Computed values

According to rev-vdW-DF2, Ta(HBr)(NH2)Br/ε-TaN(10-11) (N-terminated surface) has a longest N-H bond length within the adsorbate of 1.03 Å.